Formula, Symmetry, Theory, Cell volume per atom [A^3/atom]
Y5P4, "I4/m, no. 87", r2SCAN, 24.8